With r²SCAN+rVV10//rev-vdW-DF2, we obtain for the surface reaction CH2CH* + O* ⟶ C2H2* + OH* on the Ru(10-15) slab (remark: not checked against measurements) a reaction energy for separately adsorbed reactants and products of -0.24 eV.
Calculations on the surface reaction CH2CN* + O* ⟶ CHCN* + OH* on the Mo(110) slab with optB88-vdW//rev-vdW-DF2 (remark: not checked against measurements) yield a reaction energy for separately adsorbed reactants and products of 0.93 eV.